[HSE06] monoclinic K2CoF2Br2 in C2/m, No. 12, (001) biaxial strain, ε = +2%: length of lattice vector a = 13.01 Å, unit-cell parameter b = 4.107 Å, length of lattice vector c = 7.404 Å, density = 3.332 g cm⁻³, nearest-neighbor distance averaged over all atoms = 2.358 Å, min. F–1NN distance = 1.928 Å
[PBEsol] tetragonal Na2AlGaS4 in I-4, No. 82: bulk elastic modulus = 36 GPa
[r2SCAN] tetragonal LuAgO in P4/nmm, No. 129: lowest ω_opt(Γ) (< 0 if imaginary) = 39.00 1/cm
[WC] Na3TeF in Pm-3m, -2.4% biaxial strain in the (001) plane: strain energy = 5.392 meV atom⁻¹, mean in-plane stress σ∥ (positive = tensile) = -1.864 GPa
[PBEsol] hexagonal NaAlPH in P63mc, No. 186, at a pressure of 10 GPa: lowest ω_opt(Γ) (< 0 if imaginary) = 118.2 1/cm, ⟨ε∞⟩ = 6.494, long-wavelength refractive index n∞ averaged over polarisation directions = 2.548, birefringence (ne − no) = -0.336
[PBEsol] monoclinic In3AlN3Sb in Cm, No. 8: bulk elastic modulus = 103 GPa
[r2SCAN] cubic RhCuAl2 in Fm-3m, No. 225: volume per atom = 13 Å³/atom
[PET-MAD-S 1.6 (machine-learned potential)] tetragonal KNaMg2Bi2 in P4mm, No. 99: lowest ω_opt(Γ) (< 0 if imaginary) = 60.83 1/cm
[PBEsol] tetragonal Ba4Si3O10 in I4/mmm, No. 139: Hill shear modulus = 70.63 GPa, E_Hill = 180.6 GPa, elastic constant C11 = 217.9 GPa, elastic constant C12 = 117.8 GPa, elastic constant C13 = 92.01 GPa
[AM05] orthorhombic TaWMo4 in Cmmm, No. 65: volume per atom = 16 Å³/atom
[r2SCAN] AgGa3As2Se2 in P-4m2 (remark: without LO-TO splitting): highest phonon wavenumber at q = 0 (without LO–TO splitting) = 278 1/cm
[PBEsol] rhombohedral Sr2CoCu in R3m, No. 160: lowest ω_opt(Γ) (< 0 if imaginary) = 75.43 1/cm
[MACE-MPA-0 (machine-learned potential)] cubic Al3Co4Si4 in I-43m, No. 217: lowest ω_opt(Γ) (< 0 if imaginary) = -105.7 1/cm
[PBEsol] InCdBiBr2Cl4 in C2: electron band mass = 0.94 m_e
[PBEsol+DMFT] K2TlVSe4 in I-42m, at 1.5 GPa: maximum long-time d-shell magnetic moment in the paramagnetic phase = 0.036 Bohr magnetons, highest instantaneous on-site magnetic moment of the d electrons = 1.746 Bohr magnetons
[GAM] tetragonal Cd4SSe2Te in P-4m2, No. 115: calculated Eg^dir = 0.430 eV